Calculations on RuO4 (space group C2/c) (at 1.5 GPa) with HSE06+D3 yield a calculated smallest direct gap of 3.808 eV.
With r²SCAN, we obtain for Cd1 Mg1 S3 Se1 Zn2 (space group Cm) an E_form of -1.1 eV per atom.
With LDA (VWN), we obtain for ordered TaW₀.₅Mo₀.₅ (space group Fm3̄m) an electronic density of states near the Fermi level (within about 0.2 eV) of 0.667 states/eV per atom and an average electron speed at the Fermi level of 7.177 10⁵ m/s.
Calculations on Al1 Sb3 Ti2 (space group P4̄m2) with GGA-PBEsol yield a bulk resistivity at room temperature of 32 uOhm cm.
Calculations on Cu3 Se3 Ta1 Te1 (space group R3m) with PET-OMat-S (machine-learned potential) yield an elastic stiffness constant C44 of 23.24 GPa, a maximum zone-centre vibrational frequency of the computational cell of 265.4 cm-1, a Poisson's ratio from the Hill-averaged bulk and shear moduli of 0.240, a longitudinal wave velocity of the polycrystalline aggregate of 3.113 km s⁻¹, a polycrystalline transverse sound velocity of 1.822 km s⁻¹ and a Debye temperature (elastic) of 207.9 K.
With GGA-PBEsol, we obtain for Cl6 Sn1 Zn1 (space group R3̄) an elastic stiffness constant C13 of 22.32 GPa, an elastic stiffness constant C33 of 70.44 GPa, an elastic stiffness constant C44 of 21.44 GPa, a Poisson's ratio from the Hill-averaged bulk and shear moduli of 0.242, a longitudinal wave velocity of the polycrystalline aggregate of 3.831 km s⁻¹ and a polycrystalline transverse sound velocity of 2.235 km s⁻¹.
Calculations on LaPtIn3 (space group I4mm) with r²SCAN (remark: without LO-TO splitting) yield an ω_max(Γ) of 188 cm-1.
With GGA-PBEsol, we obtain for Al2 Mg1 Se4 (space group I4̄2m) (-1.5% biaxial strain in the (001) plane) a V/N of 24 Å^3/atom.
With HSE, we obtain for Al2 In1 Mg9 (space group P4/mmm) a calculated energy band gap of 0.0 eV.
Calculations on Be1 Hg1 S2 (space group Cm) (-0.75% biaxial strain in the (001) plane) with r²SCAN yield a distance from mercury to the furthest atom in its first coordination sphere of 2.573 Å and a strain perpendicular to the (001) plane of 0.636 %.
Calculations on Ge1 Si2 (space group P3m1) (+2.4% uniaxial strain along [0001]) with HSEsol yield a calculated smallest direct gap of 1.982 eV.
Calculations on Al3 As3 In2 P2 (space group R3m) with r²SCAN yield a V/N of 24 Å^3/atom.